Computed values

CsNaInBi (R3m) was studied in DFT (PBEsol), where its heat of formation equals -0.2 eV per atom.
CrPSe₄ (C2/m) was studied in r2SCAN+rVV10, where its heat of formation equals -0.4 eV per atom.
Within r2SCAN meta-GGA, ordered Hf₁.₅Ti₀.₅Ir₃ (Amm2) is found to have a heat of formation of -0.8 eV per atom.
InGaAlP3 (P3m1) was studied in PET-MAD-S 1.6 (machine-learned potential), where its heat of formation equals -0.5 eV per atom.